DFT results

Compound	Symmetry	Case	Functional	Remark	Result
gas-phase ion-pair formation e⁻ + SiH2(iPr) → SiH(iPr)⁺ + H⁻ + e⁻	-	-	PBE0-D3(BJ)//ωB97X-D3(BJ)	not checked against measurements	thermochemical threshold energy at 0 K 10.04 eV
first transition state in the aqueous cleavage of the Si-N bond of SiF2-NH in the ring SiF2NH(SiH2NH)2 (a cluster model of silicon nitride) by acid hydrolysis with H3O⁺	-	3 further explicit waters, etchant at 1 mol/L, associative path; at this point: Si-O forms	B3LYP-D4/C-PCM	-	Si-N distance (bond to the leaving group) 1.714 Å; magnitude of the imaginary frequency 99 cm-1; Si-O distance (forming bond) 2.310 Å; angle between the forming bond and the bond to the leaving group 84 degrees
gaseous GeF(dmamp)	-	name: (1-dimethylamino-2-methyl-2-propoxo)fluorogermanium	ωB97M-V//ωB97X-D3(BJ)	not checked against measurements; the ion is at best metastable	anion vertical detachment energy (the anion is rearranged) 0.82 eV
hydrogen interstitial (H_i) in a-In-Ga-Zn-O with In:Ga:Zn = 1:4:1	-	174-atom sample no. 5, Fermi level at the conduction band minimum, against ½H2	HSE06	a learned potential made the glass; the activation energy is too high, to judge by measurements	lowest formation energy plus long-range migration barrier (charge +1) 0.63 eV
the aqueous cleavage of the Si-N bond of Si(OH)3-NH2 (a cluster model of silicon nitride) by F⁻	-	no further explicit waters, etchant at 1 mol/L, associative path	ωB97M-V/SMD//B3LYP-D4	this method missed its lab check; the change with temperature is unreliable; with so few waters the separated reactants lie too high, so the etchant seems too reactive; ωB97M-V's Si-N barriers are far below those from measured etch rates	Gibbs energy barrier at 80 °C (largest rise from the reactants or any minimum reached first) 54.4 kJ/mol; log10 of the Eyring rate per bond in s⁻¹ (80 °C, 1 mol/L of etchant) 4.8
Al (aluminium)	Fm-3m	Al divacancy	RPBE	the same calculation in r2SCAN missed its lab check on diffusion in compounds, but not in pure metals	migration barrier 0.34 eV; activation energy of diffusion, formation plus migration 1.62 eV; migration barrier counted from the lowest metastable state on its path 0.26 eV
Si(SiH3)(SnH3)(OH)-H + H2O2 reaction (aqueous Si-H oxidation, cluster model of SiGeSn)	-	3 further explicit waters, etchant at 1 mol/L, one-step oxidation	PBE0-D3(BJ)/SMD//B3LYP-D4	this method missed its lab check; B3LYP-D4 and ωB97M-V disagree, so the saddle may be misplaced; a lower path may exist	Gibbs energy barrier at 25 °C (largest rise from the reactants or any minimum reached first) 123.4 kJ/mol; log10 of the Eyring rate per bond in s⁻¹ (25 °C, 1 mol/L of etchant) -8.8
[Ga(H2O)6]^3+ + C4H4O4^2- = [Ga(C4H4O4)(H2O)5]^+ + H2O (aqueous)	-	ligand, in any protonation state: succinate	ωB97M-V/C-PCM//B3LYP-D4 with no outer waters	the same calculation in ωB97M-V/SMD missed its lab check	log10 of the binding constant at 25 °C 36.9
bare W(110) surface	-	reaction SiMe3(NHSiMe3) → hmds* + H* (by N-H scission; SiMe3(NHSiMe3) = hexamethyldisilazane), 1.13 nm² cell	RPBE//r2SCAN+rVV10	r2SCAN+rVV10 missed its lab check on barriers	activation barrier (from the adsorbed state) 0.85 eV; transition-state energy (relative to the separated reactants) 1.92 eV
NbS (niobium(II) sulfide)	P-6m2	(10-11) top surface, current in that plane and perpendicular to [-12-10], single crystal with fully diffuse surfaces	r2SCAN + a Boltzmann size-effect model	not checked against measurements; its bulk resistivity comes from a calculation that missed its lab check	square-wire resistivity at 295 K (5 nm wide) 31.7 μΩ cm; square-wire resistivity at 295 K (10 nm wide) 24.2 μΩ cm; square-wire resistivity at 295 K (20 nm wide) 20.5 μΩ cm
surface reaction Co(CH2CHCH2)(CO)2_ads → Co(CH2CHCH2)(CO)_ads + CO_ads at the Al/Co-terminated (110) surface of CoAl	-	-	rev-vdW-DF2	this method puts whole depositions too far uphill	reaction energy (each species adsorbed separately) -0.25 eV
elementary step CH2CH(CH2)O* + O* → CH2CH(CH)O* + OH* on Rh(211)	-	-	r2SCAN+rVV10//rev-vdW-DF2	not checked against measurements; the slab's lower magnetic state isn't used	reaction energy (each species adsorbed separately) -0.70 eV
AlB2 (aluminium diboride)	P6/mmm	-	rev-vdW-DF2	not checked against measurements	harmonic enthalpy of formation at 298 K -0.055 eV/atom
gas-phase reaction Pb(NMe2)4 → PbH(NMe2)3 + MeN=CH2	-	-	ωB97M-V//PBE0-D3(BJ)	not checked against measurements; spin-contaminated	activation enthalpy at 298 K (one step) 161.8 kJ/mol; Gibbs energy of activation at 298 K and 1 bar (one step) 152 kJ/mol; Gibbs energy of activation at 500 K and 1 bar (one step) 145 kJ/mol; Gibbs energy of activation at 700 K and 1 bar (one step) 139 kJ/mol
reaction Ru(EtCp)(dmpd)* + O* → Ru(EtCp)* + CH3C(CH2)CHC(CH2)(CH3)O* on Ru(10-15)	-	dmpd: 2,4-dimethylpentadienyl	harmonic transition-state theory on r2SCAN+rVV10//rev-vdW-DF2	the same calculation in rev-vdW-DF2 missed its lab check on barriers; the saddle is only one stage's, and another may be higher; a lower path, on which other bonds change too, may exist; the barrier may be far too high, as the path may not begin at the reactant's lowest pose; DFT didn't follow the whole path	log10 of the forward rate constant in s⁻¹ (200 °C, per site at unit coverages) -25.2; log10 of the forward rate constant in s⁻¹ (300 °C, per site at unit coverages) -18.6; log10 of the forward rate constant in s⁻¹ (400 °C, per site at unit coverages) -14.0; log10 of the backward rate constant in s⁻¹ (300 °C, per site at unit coverages) -24.1
gaseous Zr(NMe2)(OMe)3	-	-	PBE0-D3(BJ)	-	dipole moment 0.43 D; HOMO energy -5.91 eV; calculated HOMO-LUMO gap 5.62 eV; zero-point energy 538.0 kJ/mol; standard entropy at 298 K 569 J/(mol K); harmonic wavenumber of the strongest infrared band 1208 cm-1
amorphous mixed oxide of indium, gallium and zinc in the atomic proportions 1:1:2	-	O atom (bonded to 1 In, 1 Ga and 2 Zn; 3.72 Å from the defect) at interstitial H (charge +1; as a hydroxyl; nearest metals Ga at 2.4 Å, Zn at 2.5 Å, Ga at 3.2 Å, In at 3.3 Å and In at 3.6 Å)	r2SCAN	not checked against measurements; a learned potential made the glass; without the cell's charged background, about 0.2 eV higher per unit of positive charge; with the core hole its sign may differ	initial-state O 1s binding-energy shift (relative to its element's mean in the defect-free film) 0.39 eV; initial-state O 1s binding-energy shift (relative to the same atom without the defect) 0.01 eV
gaseous n-C5H12	-	name: pentane	PBE0-D3(BJ)//ωB97X-D3(BJ)	-	vertical ionization energy 10.78 eV; adiabatic ionization energy 9.84 eV
gaseous n-C3F7I	-	name: heptafluoro-1-iodopropane	r2SCAN-D4//ωB97X-D3(BJ)	this method's mean absolute error is over its lab check's limit	vertical ionization energy 10.23 eV
single gas-phase pair of neutral Al and Hf atoms	-	lowest electronic state found, positive if the Hf end is positive	scalar-relativistic r2SCAN	-	dipole moment (0.25 Å apart) 2.27 D; dipole moment (0.3 Å apart) -1.37 D; dipole moment (0.35 Å apart) 1.51 D; dipole moment (0.4 Å apart) 1.18 D; dipole moment (0.45 Å apart) 0.38 D; dipole moment (0.5 Å apart) -0.43 D
freestanding (010)-oriented nonpolar Pbcn HfO2 thin film with a thickness of 4 cation layers	-	indexed on a 4.9 × 5.7 × 5.2 Å cell, bare	HSE06 on r2SCAN+rVV10 geometries	not checked against measurements	surface energy (mean of both faces) 1.41 J/m2; energy relative to the bulk monoclinic (P21/c) phase 626.8 meV per cation; energy of the crystal that it was cut from relative to the bulk monoclinic (P21/c) phase 65.5 meV per cation; magnitude of the difference between its faces' vacuum levels 0.00 eV
ZnO (zinc monoxide)	-	zinc–oxygen divacancy (VZn–VO), charge 0, atom: Zn with 4 O at 1.89 to 2.02 Å, 3.1 Å from the defect	r2SCAN ΔSCF	such values missed their lab check, which had only other elements	core-level Zn 2p binding-energy shift (relative to the perfect crystal) -0.47 eV; initial-state part of the Zn 2p shift (relative to the perfect crystal) -0.44 eV; final-state (screening) part of the Zn 2p shift (relative to the perfect crystal) -0.03 eV
gas-phase dissociation Mo(PhEt)(CO)2 → Mo(PhEt)(CO) + CO	-	PhEt: ethylbenzene	B2GP-PLYP-D3(BJ)//ωB97X-D3(BJ)	not checked against measurements	bond dissociation energy at 0 K 2.19 eV
amorphous indium zinc oxide with an atomic In:Zn ratio of 1:5	-	O atom (bonded to 1 In and 3 Zn; 3.26 Å from the defect) at an O vacancy (charge +2; the missing O was bonded to 2 In and 2 Zn; nearest metals In at 1.8 Å, Zn at 2.2 Å, Zn at 2.5 Å, In at 2.9 Å and Zn at 3.2 Å)	r2SCAN	not checked against measurements; a learned potential made the glass; without the cell's charged background, about 0.2 eV higher per unit of positive charge; with the core hole its sign may differ	initial-state O 1s binding-energy shift (relative to its element's mean in the defect-free film) -0.08 eV; initial-state O 1s binding-energy shift (relative to the same atom without the defect) -0.09 eV